First-principles data

When a surface Mo atom (bonded to 2 O and 10 Mo, and to N of the adsorbate; 1.1 Å below the adsorbate-free surface's top heavy atom) beside the adsorbed product of the step N2H4 → NHNH2* + H* (N2H4 dissociates at a bond to H) on Mo(110)-(2×1) with 0.5 ML of O in threefold hollow sites (adsorbed at a surface density of 0.89 × 10¹⁴ per cm²) is calculated with r2SCAN ΔSCF on r2SCAN+rVV10 geometries (remark: the product may have lower forms), the Mo 3d5/2 core-electron binding energy (CEBE) from EF on a scale anchored to one measured line is 228.33 eV, the Mo 3d5/2 relative binding energy (substrate line set to zero) is 0.43 eV, the initial-state part of BE(Mo 3d5/2) − BE(substrate Mo 3d5/2) is 0.49 eV and the final-state relaxation term in BE(Mo 3d5/2) − BE(substrate Mo 3d5/2) is -0.06 eV.